Task: estimate the DFT (PBEsol) result for the (11-20) surface of MgCd2Se2Te (space group P3m1) (8.7 Å film).
Answer: γ$_{surf}$ 0.32 J/m2

Task: estimate the r2SCAN meta-GGA result for the Ti$_2$NbGe$_6$(0 0 1) surface (space group C222) (thickness t = 20.2 Å).
Answer: γ$_{surf}$ 1.67 J/m2

Task: estimate the r2SCAN meta-GGA result for the SrMgLaIn(1 1 0) surface (space group P4mm) (thickness t = 13.9 Å).
Answer: γ$_{surf}$ 0.66 J/m2

Q: What does r²SCAN+SOC give for the (110) surface of Sc4Te4Se (space group C2/m) (15.1 Å film) (remark: doubtful: it includes the strain energy of another functional's geometry)?
A: The γ$_{surf}$ is 0.96 J/m2.

Task: estimate the r2SCAN meta-GGA result for the CsAcSSe(11$\bar{2}$0) surface (space group R3m) (thickness t = 8.9 Å).
Answer: γ$_{surf}$ 0.55 J/m2

Task: estimate the HSE06 hybrid DFT result for the Ag$_2$Te$_2$Se(1 0 0) surface (space group C2/m) (thickness t = 6.9 Å) (remark: doubtful: it includes the strain energy of another functional's geometry).
Answer: γ$_{surf}$ 0.37 J/m2

Q: What does HSE06 hybrid DFT give for the ordered PbSe$_{0.75}$Te$_{0.25}$(1 1 0) surface (space group P4/mmm) (thickness t = 9.3 Å)?
A: The γ$_{surf}$ is 0.23 J/m2.

Q: What does DFT-LDA give for the ordered Zr$_{0.5}$Ti$_{0.5}$Sb(1 0 0) surface (space group P2$_1$) (thickness t = 11.0 Å) (remark: doubtful: it includes the strain energy of another functional's geometry)?
A: The γ$_{surf}$ is 1.43 J/m2.

Q: What does HSE06 hybrid DFT give for the Y$_3$PdAl$_5$(10$\bar{1}$0) surface (space group P$\bar{6}$2m) (thickness t = 18.1 Å) (remark: doubtful: it includes the strain energy of another functional's geometry)?
A: The γ$_{surf}$ is 1.55 J/m2.

Task: estimate the MS1 result for the (100) surface of NiAsS (space group Pca21) (11.2 Å film) (remark: doubtful: it includes the strain energy of another functional's geometry).
Answer: γ$_{surf}$ 0.44 J/m2

Q: What does HISS give for the Sc$_5$Bi$_4$Te(1 0 0) surface (space group I4/m) (thickness t = 9.3 Å) (remark: doubtful: it includes the strain energy of another functional's geometry)?
A: The γ$_{surf}$ is 0.70 J/m2.

Q: What does r²SCAN+D4 give for the (11-20) surface of La2Al2Se (space group R-3m) (8.7 Å film) (remark: doubtful: it includes the strain energy of another functional's geometry)?
A: The γ$_{surf}$ is 1.25 J/m2.